{"formula": "Ti diffusion along the coincidence interface of Ir(111) with Ti-terminated TiN(111)", "case": "surface cell ratio 16:13, misorientation 13.9°, ε1 = 0.8% and ε2 = 0.8% in TiN", "xc": "r2SCAN", "remark": "this method missed its lab check; an idealized interface; metastable, as the host can rebuild around the defect", "migration energy of the Ti–vacancy pair on Ir sites along [-101] [eV]": 2.67, "migration energy of the Ti–vacancy pair on Ir sites along [1-21] [eV]": 2.67}